First-principles data

Crystal  System  Theory  Remark  Result
bond-breaking step CH$_{4}$* → CH$_{3}$* + hydrogen adatom on rhodium (111) with a preadsorbed CH density of 4.0 nm⁻²  cell cross-section 1.01 nm^2  harmonic transition-state theory on rev-vdW-DF2  this method missed its lab check on clean surfaces' barriers  lg(k$_{fwd}$/s⁻¹) at 200 °C 5.3; lg(k$_{fwd}$/s⁻¹) at 300 °C 6.3; lg(k$_{fwd}$/s⁻¹) at 400 °C 6.9; base-10 logarithm of the per-site reverse rate constant in s⁻¹ at 300 °C and unit coverages 8.6; log10 of the unblocked reaction probability per gas-surface encounter at 300 °C (no blocking by the layer) -4.8
gas-phase dissociative ionization e⁻ + HfCp(OH)3 → HfCp(OH)2 + OH⁺ + 2 e⁻  -  PBE0-D3(BJ)//ωB97X-D3(BJ)  not checked against measurements  reaction threshold energy from thermochemistry at 0 K 18.14 eV
clean W(110) surface  MoCl5 adsorbed on a full inhibitor layer of benzotriazole (bound by benzotriazole → C6H5N3*; 2.0 per nm²), simulation cell cross-section 1.48 nm²  r²SCAN+rVV10  not checked against measurements  adsorption energy of the intact molecule, negative when bound -2.26 eV
conversion of CH$_{3}$C(O)OOH and GeF(GeH$_{3}$)$_{3}$ to CH$_{3}$COOH and GeF(GeH$_{3}$)$_{2}$(OGeH$_{3}$) in an aqueous medium  purely implicit solvation in pure water, undissociated molecules at 1 M  ωB97M-V/C-PCM//B3LYP-D4  checked against only a few measurements  ΔG at 25 °C -363.0 kJ mol⁻¹
amorphous In-Ga-Zn oxide (In:Ga:Zn = 2:2:1)  In atom (neighbours O at 2.13, 2.13, 2.14 and 2.22 Å; H at 1.75 Å; nearest metal In at 3.31 Å; 1.75 Å from the defect) at interstitial H (charge -1; as H on metal; nearest metals In at 1.8 Å, Ga at 2.7 Å, In at 2.9 Å, Ga at 3.3 Å and Ga at 3.7 Å)  r²SCAN  not checked against measurements; a learned potential made the glass; usually not the lowest form at this charge; includes a lasting rearrangement of the glass; without the cell's charged background, about 0.2 eV higher per unit of positive charge; with the core hole its sign may differ  initial-state In 1s binding energy relative to the average for indium in the defect-free film -0.48 eV; In 1s binding energy shift in the initial-state approximation, relative to the same atom without the defect -0.07 eV
gas-phase reaction SnH3Me → SnH2 + CH4  -  transition-state theory on r²SCAN-D4//PBE0-D3(BJ)  not checked against measurements  log10[k∞(200 °C)/s⁻¹] -9.6; log10[k∞(300 °C)/s⁻¹] -5.5; log10[k∞(400 °C)/s⁻¹] -2.6
CH$_{2}$NH$_{2}$ dissociation into CH$_{2}$ and NH$_{2}$ on the Si-terminated (011) surface of PtSi (lattice axes b < a < c)  -  RPBE//rev-vdW-DF2  not checked against measurements  ΔE$_{rxn}$ (species adsorbed separately) -0.37 eV
β-Ga2O3 (C2/m) with Ge on 1.67% of the Ga sites (6.3×10²⁰ cm⁻³)  periodic array of neutral dopants, site beside 4 O, at the undoped r2SCAN lattice, a competing form, moved to the site beside 6 O, site symmetry m  r²SCAN  not checked against measurements  energy relative to the preferred form with site symmetry m 0.11 eV; avg. NN bond length at the Ge atom 1.925 Å; shortest Ge nearest-neighbor distance 1.881 Å; d$_{max}$(Ge–NN) 1.984 Å; shift of Ge away from its nominal lattice site 0.03 Å
amorphous In-Ga oxide (In:Ga = 1:5)  O atom (bonded to 3 Ga; 3.14 Å from the defect) at an O vacancy (charge +2; the missing O was bonded to 1 In and 3 Ga; nearest metals In at 2.0 Å, Ga at 2.2 Å, Ga at 2.4 Å, Ga at 2.8 Å and Ga at 3.3 Å)  LAK on r²SCAN geometries  such values missed their lab check; a learned potential made the glass; includes a lasting rearrangement of the glass  ¹⁷O C_Q 6.53 MHz
oxygen vacancy in amorphous mixed In–Zn oxide, metal ratio In:Zn = 5:1  mean over sites, E$_{F}$ = E$_{c}$, versus ½O$_{2}$  HSE06 (relaxed in HSE06)  a learned potential made the glass; not checked against measurements; some of its traps are shallow in r2SCAN, and may ionise in a larger cell  ΔE$_{f}$ (charge 0) 3.15 eV
the reaction RhCl(PF3)* → RhCl* + PF3* on Al/Rh-terminated RhAl(110)  -  rev-vdW-DF2  this method puts whole depositions too far uphill  ΔE$_{rxn}$ (species adsorbed separately) 0.29 eV
lithium- and silicon-codoped wurtzite AlN, with 12.5% and 25% of cation sites occupied, respectively  no applied stress, one SQS realization with cell contents Al$_{30}$Si$_{12}$Li$_{6}$N$_{48}$  HSE  not checked against measurements  a-axis lattice parameter 3.073 Å; cell length c 4.920 Å
low quartz (silica)  native O interstitial complexed with As replacing Si, charge 0, spin 1/2, about C1 symmetry, nucleus: O with 1 Si at 1.62 Å and 1 As at 1.78 Å, 2.2 Å from the atom with the most spin  HSE  -  isotropic part of the ¹⁷O hyperfine tensor -17.2 MHz; anisotropic ¹⁷O hyperfine coupling constant b (A∥ = a + 2b) -30.4 MHz; C$_{Q}$(¹⁷O) -6.40 MHz; EFG asymmetry parameter η 0.58; spin-up minus spin-down electron count in the atom's Voronoi cell 0.160 electrons; l = 0 projected spin population in the atom's PAW sphere 0.003 electrons
rutile TiO$_{2}$  50% of the full epitaxial strain for a WO$_{2}$ substrate applied to a (111) film, C2/c symmetry, ideal rutile axes ordered a ≤ b  LDA  not checked against measurements  cell length a 4.635 Å; cell length b 4.635 Å; unit-cell dimension c 2.903 Å; volume per f.u. 31.15 Å3; max. cell-angle deviation from 90° 1.8 deg
amorphous phase of InGaZnO$_{4}$ (3 K/ps quench)  Ga atom (bonded to 4 O at 1.84 to 1.93 Å) (the lower in coupling of 2 such), no defects, quench #4  HSE06 on r²SCAN geometries  such values missed their lab check; a learned potential made the glass  ⁷¹Ga NMR quadrupolar coupling parameter C_Q -16.6 MHz
freestanding (001)-oriented tetragonal ZrO$_{2}$ (P42/nmc) thin film with a thickness of 6 cation layers  indexed using lattice constants 3.6 × 3.6 × 5.2 Å, double-sided O adsorption as peroxo species, +1 O per face per lateral cell of 26 Å²  HSE06 on r²SCAN+rVV10 geometries  this method missed its lab check; the k-mesh can miss a band edge  ionization energy from the bulk VBM averaged over both surfaces 8.95 eV